DFT results

Pt3Au in Pm-3m, no. 221 was studied in PBE, where its bulk modulus equals 219 GPa.